Computed values

the study of a defect (r²SCAN+rVV10, against HSE06's band edges) run on PbP2N4 (Pna21), silicon-on-phosphorus substitution finished: E_f(defect) at EF = (EV + EC)/2 for the most favorable chemical potentials = 1.06 eV
the study of a defect (r²SCAN, against HSE06's band edges) run on Bi2MgS4 (Pnma), lead-on-bismuth substitution finished: E_f(defect) at EF = (EV + EC)/2 for the most favorable chemical potentials = 0.13 eV
the study of a defect (r²SCAN+rVV10, against HSE06's band edges) run on NbTeSeI2 (P-1), hydrogen interstitial finished: E_f(defect) at EF = (EV + EC)/2 for the most favorable chemical potentials = 1.53 eV
the study of a defect (r²SCAN, against HSE06's band edges) run on Be9Al22Si9As40 (P2), gallium-on-silicon substitution finished: E_f(defect) at EF = (EV + EC)/2 for the most favorable chemical potentials = -1.15 eV
the study of a defect (r²SCAN+rVV10, against HSE06's band edges) run on HgBeTe2 (I-42d), hydrogen interstitial finished: E_f(defect) at EF = (EV + EC)/2 for the most favorable chemical potentials = 2.04 eV
the study of a defect (r²SCAN+rVV10, against HSE06's band edges, with one trapped carrier's self-interaction removed) run on ZnAl6As4Se4 (I-42m), beryllium-on-aluminum substitution finished: E_f(defect) at EF = (EV + EC)/2 for the most favorable chemical potentials = 0.62 eV
the study of a defect (r²SCAN, against HSE06's band edges) run on Zn2BeSe3 (Cc), hydrogen interstitial finished: E_f(defect) at EF = (EV + EC)/2 for the most favorable chemical potentials = 2.42 eV
the study of a defect (r²SCAN+rVV10, against HSE06's band edges) run on NaInTe2 (I4/mcm), hydrogen interstitial finished: E_f(defect) at EF = (EV + EC)/2 for the most favorable chemical potentials = 1.48 eV
the study of a defect (r²SCAN, against HSE06's band edges) run on LiCu3TiTe4 (P-43m), hydrogen interstitial finished: E_f(defect) at EF = (EV + EC)/2 for the most favorable chemical potentials = 1.87 eV, formation energy of interstitial H⁺ with the Fermi level at the valence band maximum = 1.21 eV
the study of a defect (r²SCAN+rVV10, against HSE06's band edges) run on AlSiTe3 (P-31m), hydrogen interstitial finished: E_f(defect) at EF = (EV + EC)/2 for the most favorable chemical potentials = 1.61 eV
the study of a defect (r²SCAN, against HSE06's band edges) run on Ga2S3 (P63cm), P on S's site finished: E_f(defect) at EF = (EV + EC)/2 for the most favorable chemical potentials = 0.87 eV
the study of a defect (r²SCAN+rVV10, against HSE06's band edges) run on Cs4NbAlSb4 (I222), hydrogen interstitial finished: E_f(defect) at EF = (EV + EC)/2 for the most favorable chemical potentials = 1.17 eV
the study of a defect (r²SCAN, against HSE06's band edges) run on LuAgSe2 (Pnma), arsenic-on-selenium substitution finished: E_f(defect) at EF = (EV + EC)/2 for the most favorable chemical potentials = 1.00 eV
the study of a defect (r²SCAN+rVV10, against HSE06's band edges) run on Al4SnSb2Te (I-4), interstitial H finished: E_f(defect) at EF = (EV + EC)/2 for the most favorable chemical potentials = 1.22 eV
the study of a defect (r²SCAN+rVV10, against HSE06's band edges, with one trapped carrier's self-interaction removed) run on Al5As3S3 (I212121), Ge on As's site finished: E_f(defect) at EF = (EV + EC)/2 for the most favorable chemical potentials = 0.90 eV
the study of a defect (r²SCAN+rVV10, against HSE06's band edges, with one trapped carrier's self-interaction removed) run on Zn2BeS3 (Cc), phosphorus-on-sulfur substitution finished: E_f(defect) at EF = (EV + EC)/2 for the most favorable chemical potentials = 0.49 eV
the study of a defect (r²SCAN+rVV10, against HSE06's band edges) run on Se2S7 (C2), arsenic-on-selenium substitution finished: E_f(defect) at EF = (EV + EC)/2 for the most favorable chemical potentials = 1.17 eV
the study of a defect (r²SCAN+rVV10, against HSE06's band edges) run on Cu2HgSiTe3Se (Cm), hydrogen interstitial finished: E_f(defect) at EF = (EV + EC)/2 for the most favorable chemical potentials = 1.64 eV
the study of a defect (r²SCAN, against HSE06's band edges) run on wurtzite-derived BeCN2, hydrogen interstitial finished: E_f(defect) at EF = (EV + EC)/2 for the most favorable chemical potentials = 4.07 eV
the study of a defect (r²SCAN+rVV10, against HSE06's band edges) run on AgZnGaTe3 (C2221), hydrogen interstitial finished: E_f(defect) at EF = (EV + EC)/2 for the most favorable chemical potentials = 1.93 eV
the study of a defect (r²SCAN+rVV10, against HSE06's band edges) run on GePBr (Pnma), silicon-on-phosphorus substitution finished: E_f(defect) at EF = (EV + EC)/2 for the most favorable chemical potentials = 2.48 eV
the study of a defect (r²SCAN+rVV10, against HSE06's band edges) run on AcMg3Sb3 (R-3), zinc-on-actinium substitution finished: E_f(defect) at EF = (EV + EC)/2 for the most favorable chemical potentials = 1.40 eV
the study of a defect (r²SCAN, against HSE06's band edges, with one trapped carrier's self-interaction removed) run on LiNbO3-type MgTiO3 (R3c), F on O's site finished: E_f(defect) at EF = (EV + EC)/2 for the most favorable chemical potentials = -0.91 eV
the study of a defect (r²SCAN+rVV10, against HSE06's band edges) run on cadmium silicon phosphide (Pca21), silver-on-cadmium substitution finished: E_f(defect) at EF = (EV + EC)/2 for the most favorable chemical potentials = 0.29 eV
the study of a defect (r²SCAN, against HSE06's band edges, with one trapped carrier's self-interaction removed) run on AgInGeS4 (I-4), gallium-on-germanium substitution finished: E_f(defect) at EF = (EV + EC)/2 for the most favorable chemical potentials = 0.51 eV
the study of a defect (r²SCAN+rVV10, against HSE06's band edges, with one trapped carrier's self-interaction removed) run on Ta3O7Br (Cmcm), zirconium-on-tantalum substitution finished: E_f(defect) at EF = (EV + EC)/2 for the most favorable chemical potentials = 1.68 eV
the study of a defect (r²SCAN+rVV10, against HSE06's band edges) run on wurtzite BeTe (P63mc), Sb on Te's site finished: E_f(defect) at EF = (EV + EC)/2 for the most favorable chemical potentials = 0.20 eV
the study of a defect (r²SCAN+rVV10, against HSE06's band edges) run on Na2CuSb (Cmcm), interstitial H finished: E_f(defect) at EF = (EV + EC)/2 for the most favorable chemical potentials = 1.20 eV
the study of a defect (r²SCAN, against HSE06's band edges) run on CuGaHfS4 (P4122), Zn on Cu's site finished: E_f(defect) at EF = (EV + EC)/2 for the most favorable chemical potentials = -0.31 eV
the study of a defect (r²SCAN+rVV10, against HSE06's band edges) run on AlSe (P63/mmc), interstitial H finished: E_f(defect) at EF = (EV + EC)/2 for the most favorable chemical potentials = 1.03 eV
the study of a defect (r²SCAN+rVV10, against HSE06's band edges) run on RbKNaBiTe3 (P213), hydrogen interstitial finished: E_f(defect) at EF = (EV + EC)/2 for the most favorable chemical potentials = 1.56 eV, formation energy of interstitial H⁺ with the Fermi level at the valence band maximum = 0.42 eV
the study of a defect (r²SCAN, against HSE06's band edges, with one trapped carrier's self-interaction removed) run on Ga4Rh2O9 (P-3c1), zinc-on-gallium substitution finished: E_f(defect) at EF = (EV + EC)/2 for the most favorable chemical potentials = 0.14 eV